S₄SnTe, neutral missing Sn atom in a sheet, 36-atom cell by r2SCAN meta-GGA => ionization potential 6.33 eV
Nb₅Ga₃ intermetallic (space group I4/mcm, No. 140), (101) slab, 9.0 Å film by HSE06 hybrid DFT => work function 4.06 eV
CHf₂N₄(101̄1) surface (space group P3̄m1, No. 164), 5.7 Å film by vdW-DF-C09 => surface energy 1.18 J/m²
lutetium cobalt hydride LuCoH₃ (space group Cmcm, No. 63), (100) slab, 5.3 Å film by r²SCAN+rVV10 => work function 3.07 eV
magnesium cadmium selenide MgCd₄Se₅ (space group Cm, No. 8), (010) slab, 4.3 Å film by r²SCAN+D4 (remark: doubtful: it includes the strain energy of another functional's geometry) => surface energy 0.41 J/m²
NiSi (space group Pmmn), Mg substituting for Ni, 1 in 16 by HISS => density of states within about 0.4 eV of the Fermi level 0.246 states/eV per atom
Zr₃RhPd₂Al₃ intermetallic (space group P6̄2m, No. 189) by PET-MAD-S 1.6 (machine-learned potential) (remark: doubtful: it relaxed to a cell whose proportions differ from the given one's by over 8%) => shear modulus (Hill average) 40.05 GPa, Young's modulus (Hill average) 109.7 GPa, elastic constant C11 185.6 GPa, elastic constant C12 94.59 GPa, elastic constant C13 135.7 GPa, elastic constant C33 165.7 GPa
BaY₃Ru intermetallic (space group Pmma, No. 51) by PET-MAD-S 1.6 (machine-learned potential) (remark: without LO-TO splitting) => top optical phonon 205 cm⁻¹
tungsten tin sulfide WSnS₄ (space group P3̄m1, No. 164), neutral S antisite on the W site, 48-atom cell by rev-vdW-DF2 (remark: doubtful: the moment doesn't fit the electron count, so bands are partly filled on this k-mesh) => net spin moment of the cell 0.871 μB, largest spin moment on one atom 0.128 μB
HfS₂SnTe₂ (space group P3m1, No. 156), neutral missing Te atom (site 2 of 4), 36-atom cell by r²SCAN+D3(BJ) => density of states within about 0.4 eV of the Fermi level 0.368 states/eV per atom
Mg₄Ag₅Zn intermetallic (space group P4/mmm, No. 123), (110) slab, 6.9 Å film by vdW-DF-cx (remark: doubtful: it includes the strain energy of another functional's geometry) => surface energy 1.20 J/m²
In2AlP3 (space group C2), Ru substituting for In (site 2 of 3), 1 in 16 by DFT-LDA (remark: doubtful) => net spin moment of the cell 0.499 μB, largest spin moment on one atom 0.242 μB
MgScHfFe intermetallic (space group P4mm, No. 99), (110) slab, 4.3 Å film by GGA-PBEsol => density of states within about 0.2 eV of the Fermi level 0.922 states/eV per atom
Ir3Pt (space group R-3m), (11-20) surface, 4.1 Å film by DFT-LDA => density of states within about 0.2 eV of the Fermi level 2.102 states/eV per atom
In3Al2Sb5 (space group Cm), neutral In-on-Al antisite (site 1 of 2), 30-atom cell by vdW-DF2 => calculated gap between filled and empty levels 0.038 eV
Rh₂NiAl intermetallic (space group Fm3̄m, No. 225), (110) slab, 10.4 Å film by DFT-LDA => density of states within about 0.2 eV of the Fermi level 1.331 states/eV per atom, spin polarisation near the Fermi level -24.89 %, largest spin moment on one atom 0.728 μB
silver gold aluminum oxide AgAuAl₂O₄ (space group P6̄m2, No. 187), (112̄0) slab, 7.2 Å film by mBEEF => electron affinity 3.81 eV
Pd₂PtSn₂ intermetallic (space group Cmc2₁, No. 36) by r2SCAN meta-GGA => density of states within about 0.2 eV of the Fermi level 0.321 states/eV per atom
Cd₃SeTe₄Zn₂(100) surface (space group I4̄m2, No. 119), 4.4 Å film by DFT-LDA => electron affinity 3.77 eV
SSeZr (space group Pmn2₁, No. 31), neutral missing Se atom (site 2 of 2), 24-atom cell, from the pure elements by rVV10 => defect formation energy 3.33 eV
FePd₆Au₅ intermetallic (space group Cmmm, No. 65) by HSE06 hybrid DFT => net moment 0.38 μB per atom
La₉Ru₄In₅ intermetallic (space group I4/mmm, No. 139) by BEEF-vdW => density of states within about 0.4 eV of the Fermi level 0.797 states/eV per atom
CSe₅Y₆ (space group C2/m, No. 12) by GGA-PBEsol (remark: without LO-TO splitting) => top optical phonon 398 cm⁻¹
tungsten molybdenum carbide WMoC (space group Pca2₁, No. 29), (100) slab, 9.0 Å film by r2SCAN meta-GGA => mean distance to the nearest neighbour 2.076 Å, distance between the film's outermost nuclei 7.691 Å, shortest distance between two atoms 2.026 Å